| formula | symmetry | functional | formation energy [eV per atom] |
|---|---|---|---|
| CoMgGe | Pnma | DFT-r2SCAN | -0.20 |
| Y4Cu2ZnAl | R-3m | DFT-r2SCAN | -0.30 |